1. planar-constrained hexagonal h-Al0.83Sc0.17N with 16.7% of the cations replaced by Ga, stress-free, Al32Sc8Ga8N48 SQS supercell, one configuration: r2SCAN+rVV10 effective coordination number of Al 4.5, mean bond length of Al 1.960 Å, effective coordination number of Ga 4.5, mean bond length of Ga 1.995 Å, effective coordination number of Sc 4.9, mean bond length of Sc 2.097 Å